Crystal  Symmetry  Functional  Volume per atom [Å³/atom]
ordered Ta₀.₅Nb₀.₅O₂  P2₁/c  DFT (PBE)  11.0
Nb3V2CN4  R-3m  DFT (LDA)  9.6